Simulation summary

With one-shot HSE06 on r2SCAN+rVV10 orbitals and geometries, we obtain for a vacuum-separated ZrO2 (011) slab containing 8 cation planes and constructed from the non-centrosymmetric orthorhombic structure (space group Pca2_1) (polar axis [001], 38 Å² surface cell with 1 × (N substituted for O on the P+ surface, H⁺ adsorbed on the P− surface)) (remark: not checked against measurements; sensitive to the arrangement of H; the k-mesh can miss a band edge) an electron affinity (from the bulk band edge, polarization's positive face) of 1.44 eV and an electron affinity (from the bulk band edge, polarization's negative face) of 1.23 eV.
With HSE06 on r2SCAN+rVV10 geometries, we obtain for a vacuum-separated Hf0.5Zr0.5O2 (100) slab containing 6 cation planes and constructed from the non-centrosymmetric orthorhombic structure (space group Pca2_1) (polar axis along c, alternating Hf/Zr layers, 1 extra O per 26 Å² on each face, bound as peroxide) (remark: not checked against measurements; the k-mesh can miss a band edge) an electron affinity (from the bulk band edge, polarization's positive face) of 2.79 eV and an electron affinity (from the bulk band edge, polarization's negative face) of 2.98 eV.
Calculations on a vacuum-separated HfO2 (100) slab containing 6 cation planes and constructed from the non-centrosymmetric orthorhombic structure (space group Pca2_1) (polar axis ∥ c, double-sided HCl adsorption at 1 per 25 Å² per face) with r2SCAN+rVV10 (remark: not checked against measurements; sensitive to the arrangement of H; the k-mesh can miss a band edge) yield an electron affinity (from the bulk band edge, mean of both faces) of 3.50 eV.